tetragonal CuAlSe<sub>2</sub> (101)/tetragonal ZnGeP<sub>2</sub> (101) heterointerface, lattice match 2
functional: r²SCAN+rVV10 with HSE06 band edges
remark: this method missed its lab check
conduction offset (film less substrate): -0.07 eV